First-principles data

With r²SCAN+rVV10//rev-vdW-DF2, we obtain for CH3CCHCCH2* → CH3CCHCCH* + H* on Co/Si-terminated CoSi(100) (remark: the same calculation in rev-vdW-DF2 missed its lab check; the slab's lower magnetic state isn't used) an activation barrier relative to the adsorbed reactant of 0.31 eV.
With rev-vdW-DF2, we obtain for the reaction AlH(N(CH3)2)* → Al(N(CH3)2)* + H* on Al-terminated Al3Ti(110) (remark: this method missed its lab check) an activation barrier relative to the adsorbed reactant of 0.74 eV.
With RPBE//rev-vdW-DF2, we obtain for AlH2I* → AlHI* + H* on Al/Co-terminated CoAl(110) an activation barrier relative to the adsorbed reactant of 0.00 eV and a transition-state energy relative to the gas-phase reactant of -2.98 eV.
With optB88-vdW//rev-vdW-DF2, we obtain for the reaction SiH3OC(CH3)(CHC(CH3)(O))* → SiH2OC(CH3)(CHC(CH3)(O))* + H* on Ru/Si-terminated CsCl-type RuSi(110) (remark: the same calculation in rev-vdW-DF2 missed its lab check; a lower, chelated state may have been missed; it probably has a faster way to split) an activation barrier relative to the adsorbed reactant of 0.29 eV.
With rev-vdW-DF2, we obtain for AlH2(CH2CHCH2)* → AlH(CH2CHCH2)* + H* on Al/Rh-terminated RhAl(110) (remark: this method missed its lab check) an activation barrier relative to the adsorbed reactant of 0.02 eV and a transition-state energy relative to the gas-phase reactant of -3.21 eV.
With r²SCAN+rVV10//rev-vdW-DF2, we obtain for the dissociation of adsorbed CH2C(O)CHNCH2O into adsorbed CH2C(O)CHNCHO and H on Cu(111) (remark: the same calculation in rev-vdW-DF2 missed its lab check) an activation barrier relative to the adsorbed reactant of 0.89 eV.
Calculations on the dissociation of adsorbed CH3C(O)NCH2 into adsorbed CH3C(O)NCH and H on Rh(111) with rev-vdW-DF2 (remark: this method missed its lab check) yield an activation barrier relative to the adsorbed reactant of 0.73 eV and a transition-state energy relative to the gas-phase reactant of -1.74 eV.
Calculations on the reaction SiH3SiH2* → SiH3* + SiH2* on Co/Si-terminated CoSi2(110) with optB88-vdW//rev-vdW-DF2 (remark: the same calculation in rev-vdW-DF2 missed its lab check; a bond is so stretched that an adsorbate may be little more than its pieces; the barrier may be far too high, as the path may not begin at the reactant's lowest pose; an earlier saddle may be higher) yield an activation barrier relative to the adsorbed reactant of 0.49 eV.
Calculations on the elementary step SiH3CH3* + * → CH3* + SiH3* on Si-terminated TiSi2(111) in the C54 phase with r²SCAN+rVV10//rev-vdW-DF2 (remark: the same calculation in rev-vdW-DF2 missed its lab check) yield an activation barrier relative to the adsorbed reactant of 0.81 eV and a transition-state energy relative to the gas-phase reactant of 0.36 eV.
Calculations on Ru(C6H6)(chd)* → Ru(C6H6)* + chd* on the Ru(0001) surface (chd: 1,3-cyclohexadiene) with optB88-vdW//rev-vdW-DF2 (remark: the same calculation in rev-vdW-DF2 missed its lab check; the path may rise further; only an estimate, as no saddle converged) yield an activation barrier relative to the adsorbed reactant of 1.49 eV and a transition-state energy relative to the gas-phase reactant of -0.16 eV.
Calculations on the reaction MoBr* → Mo* + Br* on Mo/N-terminated β-Mo2N(001) with RPBE//rev-vdW-DF2 yield an activation barrier relative to the adsorbed reactant of 0.64 eV.
Calculations on the reaction CH4* → CH3* + H* on Mo(110) precovered with 5.3 CH3 per nm² (slab cell with a surface area of 1.12 nm²) with RPBE//rev-vdW-DF2 (remark: the barrier may be too high, as the path starts above the reactants' lowest state) yield an activation barrier relative to the adsorbed reactant of 1.39 eV, an activation energy of the reverse reaction from the separately adsorbed products of 0.90 eV, a transition-state energy relative to the gas-phase reactant of 1.47 eV and a change in transition-state energy from the clean surface, with both energies relative to the gas of 0.33 eV.
Calculations on the reaction Al(CH3CH(CH2)CH3)2(CH2CHCH2)* → Al(CH3CH(CH2)CH3)2* + CH2CHCH2* on Al/Ni-terminated NiAl(110) with r²SCAN+rVV10//rev-vdW-DF2 (remark: the same calculation in rev-vdW-DF2 missed its lab check) yield an activation barrier relative to the adsorbed reactant of 0.16 eV and a transition-state energy relative to the gas-phase reactant of -1.68 eV.
Calculations on *RuCl₄ → *RuCl₃ + *Cl on RuAl(100) (Al-terminated) with optB88-vdW//rev-vdW-DF2 (remark: the same calculation in rev-vdW-DF2 missed its lab check) yield an activation barrier relative to the adsorbed reactant of 0.47 eV and a transition-state energy relative to the gas-phase reactant of -6.47 eV.
With optB88-vdW//rev-vdW-DF2, we obtain for CCHCHCHC* → CHCHC* + CHC* on Si-terminated NiSi2(111) (remark: the same calculation in rev-vdW-DF2 missed its lab check; the surface itself rearranges) an activation barrier relative to the adsorbed reactant of 1.27 eV.
With optB88-vdW//rev-vdW-DF2, we obtain for the reaction CH3NH* → CH2NH* + H* on Ni/Si-terminated NiSi(010) (axes b < a < c) (remark: the same calculation in rev-vdW-DF2 missed its lab check; the barrier may be too low, as DFT didn't follow the whole path) an activation barrier relative to the adsorbed reactant of 0.79 eV.
Calculations on Ir(C2H5)Cl2(ads) → IrCl2(ads) + C2H5(ads) on Ir(111) with optB88-vdW//rev-vdW-DF2 (remark: the same calculation in rev-vdW-DF2 missed its lab check; only an estimate, as no saddle converged) yield an activation barrier relative to the adsorbed reactant of 0.42 eV.
With RPBE//rev-vdW-DF2, we obtain for the elementary step CH2* → CH* + H* on the Al-terminated (110) surface of γ-TiAl an activation barrier relative to the adsorbed reactant of 0.50 eV.
With rev-vdW-DF2, we obtain for TiI* -> Ti* + I* on Ti5Si3(0001) terminated by both Si and Ti (remark: this method missed its lab check; the saddle has no imaginary mode on a rigid slab) an activation barrier relative to the adsorbed reactant of 0.10 eV.
Calculations on SiHCH3* → CH3* + SiH* on Si-terminated RhSi(011) (MnP-type, b < a < c) with r²SCAN+rVV10//rev-vdW-DF2 (remark: the same calculation in rev-vdW-DF2 missed its lab check) yield an activation barrier relative to the adsorbed reactant of 0.91 eV.
With rev-vdW-DF2, we obtain for the reaction SiBr3* → SiBr2* + Br* on Si-terminated TiSi(210) (axes b < c < a) (remark: this method missed its lab check) an activation barrier relative to the adsorbed reactant of 0.07 eV.
With r²SCAN+rVV10//rev-vdW-DF2, we obtain for CH3CH2CH3* ⟶ CH3CH2CH2* + H* at the Ni-terminated (100) facet of δ-phase Ni2Si (lattice constants b < a < c) (remark: the same calculation in rev-vdW-DF2 missed its lab check) an activation barrier relative to the adsorbed reactant of 0.85 eV and a transition-state energy relative to the gas-phase reactant of 0.15 eV.
With r²SCAN+rVV10//rev-vdW-DF2, we obtain for the reaction CH2* → CH* + H* on Al-terminated θ-CuAl2(001) (remark: the same calculation in rev-vdW-DF2 missed its lab check; the surface itself rearranges) an activation barrier relative to the adsorbed reactant of 1.60 eV.
With optB88-vdW//rev-vdW-DF2, we obtain for the reaction Al(CH3O)I* → Al(CH3O)* + I* on Al-terminated Al3Ta(110) (remark: the same calculation in rev-vdW-DF2 missed its lab check; the surface itself rearranges) an activation barrier relative to the adsorbed reactant of 0.76 eV.
With rev-vdW-DF2, we obtain for WO2F_ads → WOF_ads + O_ads on silicon-terminated tetragonal WSi2(112) (remark: this method missed its lab check; the saddle has no imaginary mode on a rigid slab; the surface itself rearranges; the barrier may be too low, as DFT didn't follow the whole path) an activation barrier relative to the adsorbed reactant of 1.11 eV.
With r²SCAN+rVV10//rev-vdW-DF2, we obtain for the formation of 2 SiH2* from adsorbed SiH2SiH2 on the Si-terminated (011) facet of PtSi (axis lengths c > a > b) (remark: the same calculation in rev-vdW-DF2 missed its lab check) an activation barrier relative to the adsorbed reactant of 1.03 eV.
With r²SCAN+rVV10//rev-vdW-DF2, we obtain for the decomposition of adsorbed MoOCl to adsorbed MoO and adsorbed Cl on the silicon-terminated (10-11) face of hexagonal MoSi2 (remark: the same calculation in rev-vdW-DF2 missed its lab check) an activation barrier relative to the adsorbed reactant of 0.91 eV.
With optB88-vdW//rev-vdW-DF2, we obtain for the reaction HfBr* → Hf* + Br* on Si-terminated HfSi(210) (axes b < c < a) (remark: the same calculation in rev-vdW-DF2 missed its lab check) an activation barrier relative to the adsorbed reactant of 0.98 eV.
Calculations on HN(CH3)2_ads → N(CH3)2_ads + H_ads on silicon-terminated Mo3Si(110) with RPBE//rev-vdW-DF2 yield an activation barrier relative to the adsorbed reactant of 1.23 eV and a transition-state energy relative to the gas-phase reactant of 0.85 eV.
Calculations on cyclo[CH(O)CH2CH2CHCHCH]_ads → cyclo[CCHCH(O)CH2CH2CH]_ads + H_ads at the tungsten (110) surface with r²SCAN+rVV10//rev-vdW-DF2 (remark: the same calculation in rev-vdW-DF2 missed its lab check) yield an activation barrier relative to the adsorbed reactant of 0.44 eV.
With RPBE//rev-vdW-DF2, we obtain for the fragmentation of surface-bound CH2NH into CH2 and NH adsorbates on ZrSi2(021) (Si as the terminating layer, unit cell edges c < a < b) an activation barrier relative to the adsorbed reactant of 0.95 eV and a transition-state energy relative to the gas-phase reactant of -0.21 eV.
With rev-vdW-DF2, we obtain for the reaction CH3C(CH)CH2* → CH3C(CH)CH* + H* on Al/Sc-terminated Al3Sc(111) (remark: this method missed its lab check) an activation barrier relative to the adsorbed reactant of 0.47 eV.